{"compound": "bare InAs(110)", "system": "reaction Sb2(g) → Sb2* (adsorption of a growth species), surface supercell of 1.57 nm²", "method": "RPBE//r2SCAN+rVV10", "remark": "not checked against measurements", "adsorption energy (negative if bound) [eV]": -0.88}
{"compound": "system of one Ar atom and an unsupported 1H-MoSe2 monolayer with one vacant Se site in its upper face", "method": "RPBE-D3(0) on r2SCAN+rVV10 geometries", "remark": "r2SCAN+rVV10 missed its lab check on the few such cases measured", "adsorption energy (in its physisorption well on the upper side, negative if bound) [eV]": -0.142, "adsorption energy (in its physisorption well on the way out below, negative if bound) [eV]": -0.093}
{"compound": "atomic S on the ferromagnetic Ni(100) surface", "system": "1.8 S atoms/nm², most stable site", "method": "r2SCAN+rVV10 on rescaled rev-vdW-DF2 geometries", "remark": "the same calculation in rev-vdW-DF2 missed its lab check on pure metals", "adsorption energy (S taken from gaseous H2S minus H2, negative if exothermic) [eV]": -2.93}
{"compound": "clean GaAs(111)A-2×2", "system": "reaction InCH3(g) → InCH3* (adsorption of a growth species), 1.66 nm² cell", "method": "rev-vdW-DF2//r2SCAN+rVV10", "remark": "not checked against measurements", "adsorption energy (negative if bound) [eV]": -0.83}
{"compound": "atomic Cl on the Rh(110) surface", "system": "1.6 Cl atoms/nm², most stable site", "method": "RPBE on rescaled rev-vdW-DF2 geometries", "remark": "the same calculation in rev-vdW-DF2 missed its lab check on pure metals", "adsorption energy (Cl taken from gaseous HCl minus ½ H2, negative if exothermic) [eV]": -0.97}
{"compound": "atomic S on the Al/Rh-terminated RhAl(110) surface", "system": "1.3 S atoms/nm², most stable site", "method": "rev-vdW-DF2", "remark": "this method missed its lab check on pure metals", "adsorption energy (S taken from gaseous H2S minus H2, negative if exothermic) [eV]": -1.57}
{"compound": "O(ads) on the Si-terminated (011) face of PtSi", "system": "axis order b < a < c, 1.3 nm⁻² of O, ground-state site", "method": "RPBE on rescaled rev-vdW-DF2 geometries", "remark": "the same calculation in rev-vdW-DF2 missed its lab check on pure metals; metastable, as a structure with a displaced host atom lies lower", "adsorption energy (O taken from gaseous H2O minus H2, negative if exothermic) [eV]": -0.21}
{"compound": "one H2 molecule on free-standing graphene with a trivacancy", "method": "RPBE-D3(0) on r2SCAN+rVV10 geometries", "remark": "r2SCAN+rVV10 missed its lab check on the few such cases measured; the molecule can also react with the sheet", "adsorption energy (in its physisorption well, negative if bound) [eV]": -0.063}